Calculated properties

According to r2SCAN+rVV10, K<sub>2</sub>ZnI<sub>4</sub> (space group No. 11) has a volume of 39.9 Å3/atom.